{"formula": "CrGeO4", "sg": "I41md", "xc": "PBEsol", "DOS within ~0.4 eV of E_F [states/eV per atom]": 0.212, "spin polarisation near the Fermi level [%]": 99.66, "modulus of rigidity (Hill average) [GPa]": 129.4, "E_VRH [GPa]": 330.6, "elastic modulus C11 [GPa]": 500.5, "elastic modulus C12 [GPa]": 33.19}
{"formula": "InTe", "case": "ultrathin sheet", "xc": "PBEsol", "electron affinity [eV]": 3.94}